{"formula": "ZrNH", "sg": "P42/mmc", "xc": "PBEsol", "density of states within about 0.4 eV of the Fermi level [states/eV per atom]": 0.120, "energy relative to the F-43m order [meV/atom]": 237.5}
{"formula": "ScMn2B6", "sg": "Immm", "case": "antiferromagnetic order between adjacent (110) planes", "xc": "LDA", "density of states within about 0.4 eV of the Fermi level [states/eV per atom]": 0.492, "largest spin moment on one atom [μB]": 0.000}
{"formula": "WCo6Al5", "sg": "Cmmm", "case": "antiferromagnetic order between adjacent (001) planes", "xc": "v2-sregTM", "density of states within about 0.4 eV of the Fermi level [states/eV per atom]": 0.510, "largest spin moment on one atom [μB]": 0.707}
{"formula": "Ni7AuAl4", "sg": "Pm", "xc": "HISS", "density of states within about 0.4 eV of the Fermi level [states/eV per atom]": 0.298}
{"formula": "CuGeSiP3", "sg": "Cm", "case": "-2.25% biaxial strain in the (100) plane", "xc": "r²SCAN", "density of states within about 0.4 eV of the Fermi level [states/eV per atom]": 0.157, "energy relative to the unstrained cell [meV/atom]": 12.44, "mean in-plane stress, positive in tension [GPa]": -4.792}
{"formula": "Sr3CaAu6Ag2", "sg": "F222", "case": "at 2 GPa", "xc": "LDA", "density of states within about 0.4 eV of the Fermi level [states/eV per atom]": 0.342}
{"formula": "HfZr2TiTe8", "sg": "P2/m", "case": "at 4 GPa", "xc": "r²SCAN", "density of states within about 0.4 eV of the Fermi level [states/eV per atom]": 0.318}
{"formula": "Y6AsP4Bi", "sg": "C2/m", "case": "uniaxial strain ε = +1.6% along [001]", "xc": "SCAN", "density of states within about 0.4 eV of the Fermi level [states/eV per atom]": 0.115}